Calculated properties

PBEsol predicts that the (010) surface plane of CoNiSi in Pnma, no. 62 (7.3 Å film) has a density of states within about 0.2 eV of the Fermi energy of 1.008 states/eV per atom.